## gas-phase dissociative ionization e⁻ + Hf(NH2)(NMe2)3 → Hf(NMe2)3⁺ + NH2 + 2 e⁻
PBE0-D3(BJ)//ωB97X-D3(BJ) results
remark: not checked against measurements
E_th (thermochemical, 0 K): 9.71 eV